Simulation summary

According to ωB97M-V//r2SCAN+rVV10 with a CCSD(T) cluster correction, the reaction C2H4(g) → C2H4* (addition to dangling bonds; one C atom bonds to the bare site) at a bare C atom at a step's edge on otherwise hydrogen-covered (0001) face of 4H-SiC with bilayer steps (a neighbouring C bears H, 2.62 nm² cell) (remark: r2SCAN+rVV10 missed its lab check on barriers) has an activation barrier (from the adsorbed state) of 0.44 eV, a transition-state energy (relative to the separated reactants) of 0.16 eV, a reverse barrier of 0.67 eV and an overall barrier (largest rise from any state to a later one) of 0.44 eV.

According to PBE0-D3(BJ)//ωB97X-D3(BJ), the gas-phase dissociative ionization e⁻ + GaMe2(OtBu) → GaMe(OtBu)⁺ + CH3 + 2 e⁻ (remark: not checked against measurements) has a thermochemical threshold energy at 0 K of 9.31 eV.